| crystal | space group | case | method | result |
|---|---|---|---|---|
| CrGaF4 | C2/c | Sn substitutional on Ga, 1/6 substitution | DFT-PBEsol | total spin moment m_s of the cell 19 Bohr magnetons; maximum site-projected spin moment 2.649 Bohr magnetons |
| MoAl(100) surface | P4/nmm | film 9.6 angstroms in thickness | HSEsol | calculated band gap E_g 0.00 eV |